Simulation summary

Ni₂CuAl₄ (C2/m) | PET-OMat-S (machine-learned potential) | softest optical mode frequency at q = 0 (negative if unstable): 116.9 cm-1
VNi (Pmma) | PBEsol | transverse sound velocity vt of the polycrystalline aggregate: 3.439 km s⁻¹ | Debye temperature derived from elastic moduli: 508.8 K
ReSSe (Pm) | LDA (remark: doubtful: it includes the strain energy of another functional's geometry) | E_f: -0.40 eV atom⁻¹
Ca₂CoNi₃ (C2/m), +1.2% uniaxial strain along [010] | HSE12 | D(E) averaged from about 0.4 eV below to about 0.4 eV above EF: 0.239 states/eV per atom | spin polarization near the Fermi level: -2.26 % | maximum local spin moment: 1.874 μB
Al₃PAs₂ (P3̄m1) | PBEsol | cell volume per atom: 17.4 Å^3/atom
B₇AlAs₂Sb₆ (Pm) | r2SCAN | average nearest-neighbor distance at the 4-coordinate B site: 2.261 Å
ordered In₀.₄Al₀.₆N (C2/m), +2% biaxial strain in the (001) plane | GW (G0W0 from r2SCAN) | calculated VBM–CBM gap: 3.03 eV
ordered Ga₀.₅Al₀.₅N (Cm), -0.75% biaxial strain in the (100) plane | AM05 | hole effective mass mh* harmonically averaged over directions: 0.638 m_0